Simulation summary

We ran r2SCAN with the RPA's correction on a neutral Cu vacancy in Cu2GaAlSe4 (space group I-4) and found that its RPA-corrected copper vacancy formation energy is 0.66 eV.